Calculated properties

CdO4S (space group Cmcm, orthorhombic) / r2SCAN meta-GGA / per-atom electron population of the occupied Cd(4d) states: 10 / normalized first moment of the occupied Cd 4d projected density of states about the VBM: -6.18 eV / per-atom electron population of the occupied S(3p) states: 1.2 / normalized first moment of the occupied S 3p projected density of states about the VBM: -6.27 eV / per-atom electron population of the occupied O(2p) states: 5.0 / normalized first moment of the occupied O 2p projected density of states about the VBM: -3.13 eV
Cu3LaSi (space group I4mm, tetragonal) / r2SCAN meta-GGA / per-atom electron population of the occupied Si(3p) states: 3.4 / barycentre of the filled part of the Si 3p band referenced to the Fermi energy: -2.97 eV
Zr4PTe4 (space group C2/m) / r2SCAN+rVV10 / per-atom electron population of the occupied Te(5p) states: 4.4 / barycentre of the filled part of the Te 5p band referenced to the Fermi energy: -3.53 eV
La2RuRhP2O2 (space group P-4m2) / r2SCAN meta-GGA / per-atom electron population of the occupied La(5d) states: 1.4 / barycentre of the filled part of the La 5d band referenced to the Fermi energy: -4.45 eV / per-atom electron population of the occupied La(4f) states: 0.2 / barycentre of the filled part of the La 4f band referenced to the Fermi energy: -3.60 eV / per-atom electron population of the occupied Ru(4d) states: 7.4 / barycentre of the filled part of the Ru 4d band referenced to the Fermi energy: -3.30 eV